In2NAs (P3m1) by LDA -> volume per atom 20.9 Å³ per atom
Pt3Fe2 (I4/mmm, no. 139) by PBEsol+DMFT -> theoretical band-gap energy 0.00 eV
SnGaCa2Ba2 (P-1, no. 2) by r²SCAN-L -> density of states N(E) averaged over approximately E_F ± 0.4 eV 0.782 states/eV per atom
CuTi2ZrO (I4/mcm, no. 140) by r²SCAN -> volume per atom 14.2 Å³ per atom